Computed values

Within HSE06 (partly with r2SCAN force constants) + T-matrix and Boltzmann transport, lead substituting for magnesium in B1 magnesium monoxide (1 × 10²⁰ neutral defects per cubic centimeter) (remark: the same calculation in r2SCAN missed its lab check) is found to have a lattice thermal conductivity κ_L at 300 K in the mass-only approximation for defect scattering of 41.8 W/m·K and a lattice thermal conductivity κ_L at 300 K including only the force-constant perturbation of the defect of 40.2 W/m·K.

A vacancy on P's site in zinc-blende AlP (F-43m) (charge +3, no free-carrier scattering, 1e20 defects/cm³) was studied in HSE06 (partly with r2SCAN force constants) + T-matrix and Boltzmann transport (remark: the same calculation in r2SCAN missed its lab check on dopants that give free carriers; the defect's scattering is probably a little low; a lower structure may have been missed; this charge state may not be the stable one), where its κ_ph at 300 K for a 20 nm phonon-boundary scattering length equals 8.81 W/m·K, its κ_ph at 300 K for a 100 nm phonon-boundary scattering length equals 15.3 W/m·K and its κ_ph at 300 K for a 1000 nm phonon-boundary scattering length equals 23.7 W/m·K.

Lithium substituting for carbon in 4H-carborundum (P6₃mc, hexagonal) (4H, C k site, +3 charge state, off-center Li, resembling a vacancy–interstitial pair, free-carrier scattering neglected, defect concentration 1×10²⁰ cm⁻³) was studied in HSE06 (partly with r2SCAN force constants) + T-matrix and Boltzmann transport (remark: the same calculation in r2SCAN missed its lab check on dopants that give free carriers; the defect's scattering is probably a little low; from a small supercell, whose images affect the defect strongly), where its lattice thermal conductivity perpendicular to the c axis at 300 K equals 180 W/m·K and its lattice thermal conductivity along the c axis at 300 K equals 164 W/m·K.

Within r2SCAN + T-matrix and Boltzmann transport, silicon substituting for gallium in α-gallium sesquioxide (charge state +1, free-carrier scattering neglected, defect concentration 1 × 10²⁰ cm⁻³, directionally averaged) (remark: this method missed its lab check on dopants that give free carriers) is found to have a lattice thermal conductivity κ_L at 300 K in the mass-only approximation for defect scattering of 16.0 W/m·K.